Crystal & Space group & Method & Average binding energy of the Cu atoms [eV atom⁻¹] & Relative volume increase over the lattice with all copper extracted [%] & ΔE vs. competing phases (all Cu extracted) [meV per atom] & Energy above the convex hull with all copper removed [meV per atom] & Average binding energy Eb of copper [eV] \\
\hline
copper chromium selenophosphate & C2 & r²SCAN+rVV10 & 0.83 & 1.0 & 21 & 21 & 0.83 \\